Crystal; Space group; Theory; Birefringence in the layer plane
LiNbI2Cl6; P2/m, No. 10; derived from perturbation theory for the dielectric response (r2SCAN); 0.091